- In3Cu2NiZr2Hf (space group #38): r²SCAN plasma frequency ω_p 2.39 eV, rms band velocity at the Fermi level 3.10 ×10⁵ m/s, product of electrical resistivity ρ and carrier mean free path λ 29.1 ×10⁻¹⁶ Ω m², minimum plasma energy ħω_p 1.80 eV, maximum plasma frequency 3.19 eV, ρλ product along the best axis 16.4 ×10⁻¹⁶ Ω m²